First-principles data

In6NP5 [P3m1]; PBEsol; calculated gap between filled and empty levels: 0.000 eV
monoclinic CdZnCu₄Ge₂Te₈ [C2]; PET-MAD-S 1.6 (machine-learned potential); energy of formation: -0.2 eV per atom
orthorhombic InSc₂Mg [Pmmm], (110) slab, 7.7 Å slab; HSE06; work function: 4.0 eV
NaRuBi2O6 [P21/c], (001) surface, 8.0 Å film; HSE06 (remark: not the ground state); electron affinity: 3.4 eV
orthorhombic ordered Ta₀.₁₈₇₅Nb₀.₈₁₂₅ [Amm2]; r2SCAN; lattice constant a: 6.606 Å; lattice constant b: 9.342 Å; lattice constant c: 9.348 Å
orthorhombic Al₅Cu₂NiIr₂ [Amm2]; r2SCAN; lattice constant a: 2.954 Å; lattice constant b: 4.182 Å; lattice constant c: 20.93 Å
tetragonal Cu₂ZnSnS₄ (copper zinc tin sulphide) [I-42m], point defect Mo_Zn, 1-in-5 replacement; mBEEF (remark: doubtful: it includes the strain energy of another functional's geometry); substitution energy: 2.3 eV
Ag2F5 [P-1]; PBEsol; density of states within about 0.4 eV of the Fermi level: 0.251 states/eV per atom
SrHOI [P63mc]; MACE-MPA-0 (machine-learned potential); energy of formation: -2.0 eV per atom
monoclinic AlWO₄ [C2/m], point defect Ta_Al, 1-in-6 replacement; PBEsol; calculated widest gap near the Fermi level: 0.950 eV; calculated gap between filled and empty levels: 0.000 eV
cubic CuPt₆Fe [Fm-3m], point defect Fe_Cu⁰, 32-site supercell; LDA (remark: not the ground state); density of states within about 0.4 eV of the Fermi level: 1.002 states/eV per atom; spin polarisation near the Fermi level: -22.64 %; largest spin moment on one atom: 3.140 μB
trigonal Ir₂Ba₄O₉ [P-3m1]; MACE-MPA-0 (machine-learned potential); volume: 17 Å³ per atom
orthorhombic Bi₂Sr₃O [Cmcm]; PBEsol; volume: 30 Å³ per atom
tetragonal Ni₃Mn [I4/mmm], (100) slab, 3.5 Å slab; BEEF-vdW (remark: not the ground state); net moment: 1.5 μB per atom
trigonal Al₂In [P-3m1], (11-20) slab, 4.5 Å slab; PBEsol; surface energy: 0.8 J/m²
hexagonal Sn₂CdMgK₄ [P-6m2]; PET-MAD-S 1.6 (machine-learned potential); volume: 36 Å³ per atom